DFT results

orthorhombic C7H9N (Fdd2) by rVV10 (remark: doubtful) → hole effective mass m_h* harmonically averaged over directions 3.879 m₀
tetragonal Ti2Ni4AlGa (P4/mmm) by DFT-PBEsol (remark: without LO-TO splitting) → ω_max(Γ) 342 cm⁻¹
Mn2Co3Ga (Cmmm) by PBEsol+DMFT → long-time d-shell moment in the paramagnet (maximum over sites) 3.190 μ_B, maximum equal-time d-shell moment 3.426 μ_B
hexagonal BS (P63mc) by DFT-HSE06 (remark: doubtful) → average electron speed at the Fermi level 9.636 10⁵ m/s
monoclinic C5H5NO3S (P21/c), at 6 GPa by r2SCAN+D3(BJ) → frequency of the lowest Γ-point optical mode (negative values denote imaginary frequencies) 38.63 cm⁻¹
cubic NiW3 (Fm-3m) by PET-OMat-S (machine-learned potential) → frequency of the lowest Γ-point optical mode (negative values denote imaginary frequencies) 117.0 cm⁻¹
tetragonal TiV3W8 (P-4m2) by PET-OMat-S (machine-learned potential) → frequency of the lowest Γ-point optical mode (negative values denote imaginary frequencies) 85.76 cm⁻¹
trigonal Cs2LiCrH6 (P-3m1), spins alternating (10-11) planes by SOGGA → volume 16 Å3/atom
triclinic C16H10O4S10 (P-1), at 2 GPa by TPSSh → computed direct gap E_g,dir 1.278 eV
trigonal Ti5Co7 (P-3m1) by DFT-r2SCAN (remark: doubtful: it includes the strain energy of another functional's geometry) → ΔE_f -0.2 eV per atom
Ni12AlAs3 (P4/mmm) by DFT-r2SCAN → bulk modulus K 205 GPa
tetragonal Fe3ZnCd2 (P4/mmm) by DFT (LDA) → frequency of the lowest Γ-point optical mode (negative values denote imaginary frequencies) 79.40 cm⁻¹